Computed values

BeS₂Zn (I4̄2d, no. 122) was studied in r²SCAN, where its average Zn vibrational frequency ωav equals 156 cm⁻¹, its average Be vibrational frequency ωav equals 486 cm⁻¹ and its average S vibrational frequency ωav equals 288 cm⁻¹.
Cr₂F₈Mn (I4̄2m, no. 121) was studied in r²SCAN+U (remark: without LO-TO splitting), where its ω_max(Γ) equals 588 cm⁻¹.